Formula & Space group & Case & Theory & E_surf [J m⁻²] \\
\hline
ZrZn2Al & Fm-3m & (111) surface & PBE & 0.5 \\
actinium zinc silicide (AcZnSi) & I4_1md & (112) slab & r2SCAN & 0.9 \\
Ir2BeAl & Fm-3m & (110) surface & r2SCAN & 2.7 \\
half-Heusler BiAuCa & - & (331) slab & r2SCAN & 0.8 \\